ordered In₀.₅Ga₀.₅Te, freestanding sheet, 2L, θ = 180°, Te atop Ga | PBE+D3(BJ) | binding energy of the two layers: 0.302 J/m²
CdCl2, sheet, two layers, parallel, Cl over Cl | PBE+D3(BJ) | electron affinity: 4.2 eV
SrPtAs (P6₃/mmc, No. 194) | DFT (PBE) (remark: doubtful: it includes the strain energy of another functional's geometry) | energy of formation: -0.9 eV/atom
Cd₂AsI, freestanding sheet, 2L, θ = 180°, I atop As | PBE+D3(BJ) (remark: doubtful) | electron affinity: 4.0 eV
ZrSSe, freestanding sheet | optB88-vdW (remark: doubtful) | electron affinity: 5.4 eV
indium monosulfide (InS), freestanding sheet, bilayer, parallel stacking, S over In | MS2 | electron affinity: 4.6 eV
C15 HfZn₂ | DFT (PBEsol) (remark: doubtful: the average over energy may be far from the value at the Fermi level itself, and can even change the other way) | density of states within about 0.4 eV of the Fermi level: 0.891 states/eV per atom
Mn₃Fe₃Ge₂ (P6̄m2, No. 187) | DFT (PBE) | density of states within about 0.4 eV of the Fermi level: 0.942 states/eV per atom | spin polarisation near the Fermi level: 10.05 % | largest spin moment on one atom: 1.747 μB
GeSb₂S₄, freestanding sheet | hybrid DFT (HSE06) (remark: doubtful) | ionization energy: 6.3 eV
CoNiSi₂Ge₂ (P4mm, No. 99), 1/1 SL | DFT (PBE) (remark: doubtful: it includes the strain energy of another functional's geometry) | energy of formation: -0.3 eV/atom
SnPbSTe (Pm, No. 6), 1/1 SL | MACE-MPA-0 (machine-learned potential) | shear modulus (Hill average): 11.23 GPa | Young's modulus (Hill average): 29.17 GPa | highest zone-centre vibration of the computed cell: 178.1 cm⁻¹ | Poisson's ratio (Hill average): 0.298 | longitudinal speed of sound in a polycrystal: 2.510 km/s | transverse speed of sound in a polycrystal: 1.346 km/s
FePdNi₂ (Pmm2, No. 25) | DFT (PBEsol) | energy of formation: 0.0 eV/atom
MoSeTe, freestanding sheet, bilayer, parallel stacking, Te over Mo | MACE-MPA-0+D3(BJ) (machine-learned potential) | binding energy of the two layers: 0.542 J/m²
HfSiC2 (P63mc) | DFT (PBEsol) | energy of formation: -0.1 eV/atom
Ag₅CuIn₂ (Pmm2, No. 25) | PET-MAD-S 1.6 (machine-learned potential) | bulk modulus: 82 GPa
PtNi2Cu (P3m1) | PET-OMat-S (machine-learned potential) | shear modulus (Hill average): 72.41 GPa | Young's modulus (Hill average): 193.0 GPa | elastic constant C11: 326.8 GPa | elastic constant C12: 148.7 GPa | elastic constant C13: 119.6 GPa | elastic constant C33: 307.1 GPa
Ti₂CuRuNi₂Al₂ (P4mm, No. 99), 2/2 SL | PET-OMat-S (machine-learned potential) | volume: 13 Å³/atom
Co₂Ir₂NiCu₃ (P1, No. 1), 2/2 SL | DFT (PBE) | density of states within about 0.4 eV of the Fermi level: 1.105 states/eV per atom | spin polarisation near the Fermi level: -37.28 % | largest spin moment on one atom: 1.832 μB
LaYBr3Cl3 (P-6), 1 + 1 superlattice | DFT (PBEsol) | volume: 26 Å³/atom
TiMoC (P3m1, No. 156) | DFT (LDA) | energy of formation: -0.5 eV/atom
scandium niobate (ScNbO₄) (Cmmm, No. 65) | SevenNet-l3i5+D3(BJ) (machine-learned potential) | volume: 12 Å³/atom
rhombohedral perovskite BiAlO₃ | DFT (PBE) (remark: doubtful: it includes the strain energy of another functional's geometry) | energy of formation: -2.0 eV/atom
MnP-type palladium monogermanide (Pnma, No. 62) | optB88-vdW | density of states within about 0.4 eV of the Fermi level: 0.292 states/eV per atom
MgPtHgSi (P6₃mc, No. 186) | PET-OMAD-S (machine-learned potential) | bulk modulus: 108 GPa